Calculated properties

When rhodium diantimonide in Pa-3, #205 is calculated with r2SCAN meta-GGA, the density ρ is 8.64 g/cm3, the formation energy ΔEcp relative to the most competing phases is 141 meV/atom, the atomisation energy per atom is 3.87 eV atom⁻¹ and the density of states at the Fermi level is 0.75 per eV per atom. Measurements on RhSb2 (P21/c) find a density of 8.89 g/cm³ (X-ray density).
When LiMnB4 in P6/mmm, #191 is calculated with r2SCAN meta-GGA, the density ρ is 3.46 g/cm3, the formation energy ΔEcp relative to the most competing phases is 100 meV/atom, the atomisation energy per atom is 5.17 eV atom⁻¹ and the density of states at the Fermi level is 0.23 per eV per atom.
We ran DFT (PBE) on MnNi3N in Pm-3m and found that its density ρ is 7.49 g/cm3, its formation energy ΔEcp relative to the most competing phases is 126 meV/atom, its atomisation energy per atom is 4.68 eV atom⁻¹ and its density of states at the Fermi level is 0.84 per eV per atom.
When Mn3Ru3SiAs2 in P-62m, #189 is calculated with r2SCAN meta-GGA, the density ρ is 8.34 g/cm3, the formation energy ΔEcp relative to the most competing phases is -38 meV/atom, the atomisation energy per atom is 4.85 eV atom⁻¹ and the density of states at the Fermi level is 0.08 per eV per atom.
We ran r2SCAN+rVV10 on Ti7Ni16Si6 in Fm-3m, #225 and found that its density ρ is 6.96 g/cm3, its formation energy ΔEcp relative to the most competing phases is 37 meV/atom, its atomisation energy per atom is 5.56 eV atom⁻¹ and its density of states at the Fermi level is 0.63 per eV per atom.
When Sc2Ni in Fddd, #70 (spin-unpolarized) is calculated with DFT (PBE), the density ρ is 4.32 g/cm3, the atomisation energy per atom is 4.66 eV atom⁻¹ and the density of states at the Fermi level is 1.18 per eV per atom.
We ran r2SCAN meta-GGA on KPt4As2 in R-3m, #166 and found that its density ρ is 11.46 g/cm3, its atomisation energy per atom is 4.53 eV atom⁻¹ and its density of states at the Fermi level is 0.58 per eV per atom.
We ran r2SCAN meta-GGA on TiCrAs in P4/nmm, #129 and found that its density ρ is 6.47 g/cm3, its formation energy ΔEcp relative to the most competing phases is 59 meV/atom, its atomisation energy per atom is 4.33 eV atom⁻¹ and its density of states at the Fermi level is 0.60 per eV per atom.
We ran r2SCAN+rVV10 on Li2SrSb2 in P4/nmm and found that its density ρ is 4.65 g/cm3, its formation energy ΔEcp relative to the most competing phases is 22 meV/atom, its atomisation energy per atom is 3.03 eV atom⁻¹ and its density of states at the Fermi level is 0.26 per eV per atom.
When ThAuSi in P6_3/mmc, #194 is calculated with r2SCAN meta-GGA, the density ρ is 11.36 g/cm3, the formation energy ΔEcp relative to the most competing phases is -25 meV/atom, the atomisation energy per atom is 5.50 eV atom⁻¹ and the density of states at the Fermi level is 0.69 per eV per atom.
We ran r2SCAN meta-GGA on CASN in Cc, #9 and found that its density ρ is 3.25 g/cm3, its formation energy ΔEcp relative to the most competing phases is -27 meV/atom and its atomisation energy per atom is 5.65 eV atom⁻¹. In the lab, CaAlSiN3 (Cmc21) shows a density of 3.26 g/cm³ (Eu2+-activated phosphor).
We ran r2SCAN meta-GGA on Ba2CdSi2O7 in P-42_1m, #113 and found that its density ρ is 4.74 g/cm3, its formation energy ΔEcp relative to the most competing phases is -13 meV/atom and its atomisation energy per atom is 5.79 eV atom⁻¹.